Calculated properties

1. tetragonal Nb2Ru4LiIn (P4/mmm, #123): PET-MAD-S 1.6 (machine-learned potential) volume 15.1 Å³ per atom